DFT results

When Al₃Ni₁₂Nb (space group P4/mmm) is calculated with r2SCAN, the Ni–Al nearest-neighbor distance is 2.47 Å, the nearest-neighbour spacing d(Ni–Ni) is 2.49 Å and the Nb–Ni nearest-neighbor distance is 2.52 Å. We ran r2SCAN on Pt₅Ru₂La₁₂ (space group C2/m) and found that its Fermi-level DOS projected onto La 5d orbitals (per eV per La atom) is 0.94, its Fermi-level DOS projected onto La 4f orbitals (per eV per La atom) is 0.097, its Fermi-level DOS projected onto Ru 4d orbitals (per eV per Ru atom) is 0.24 and its Fermi-level DOS projected onto Pt 5d orbitals (per eV per Pt atom) is 0.10. When Al₉Pd₃La₂ (space group Cmcm) is calculated with r2SCAN, the per-atom electron population of the occupied La(5d) states is 2.7, the E_F-referenced center of mass of the occupied La 5d partial DOS is -2.78 eV, the per-atom electron population of the occupied La(4f) states is 0.1, the E_F-referenced center of mass of the occupied La 4f partial DOS is -2.38 eV, the per-atom electron population of the occupied Pd(4d) states is 9.2 and the E_F-referenced center of mass of the occupied Pd 4d partial DOS is -4.60 eV. We ran r2SCAN+rVV10 on PbO (space group Imm2) and found that its mean atoms-in-molecules (AIM) basin volume for Pb is 23.6 Å³ and its mean atoms-in-molecules (AIM) basin volume for O is 14.7 Å³. When Ir₃FeY₂P₄ (space group P4̄m2) is calculated with r2SCAN, the per-atom electron population of the occupied Y(4d) states is 2.2, the E_F-referenced center of mass of the occupied Y 4d partial DOS is -3.21 eV, the per-atom electron population of the occupied Fe(3d) states is 6.8, the E_F-referenced center of mass of the occupied Fe 3d partial DOS is -2.44 eV, the per-atom electron population of the occupied Ir(5d) states is 7.9 and the E_F-referenced center of mass of the occupied Ir 5d partial DOS is -3.88 eV. When ZnPt₄Sc₅ (space group P4/mmm) is calculated with r2SCAN, the C11 is 188 GPa, the C12 is 125 GPa, the C13 is 96.6 GPa, the C33 is 180 GPa, the C44 is 55.3 GPa and the C66 is 63.8 GPa. We ran r2SCAN on TaCaB₄ (space group P6/mmm) (remark: metallic, and in good metals electrons carry most of the heat) and found that its ratio of bulk modulus to shear modulus is 1.01, its longitudinal speed of sound is 8.09 km/s, its transverse speed of sound is 5.28 km/s, its average sound velocity is 5.79 km/s, its T_Debye is 791 K and its κ_min is 2.2 W/m-K. When NiHf₂As (space group P2₁/m) is calculated with r2SCAN, the DOS at E_F with SOC is 0.54 per eV per atom.